First-principles data

Compound	Space group	Case	Theory	Calculated energy gap [eV]
Cd4HgSe5	R3m	(11-20) surface, 8.6 Å film	HSEsol	1.91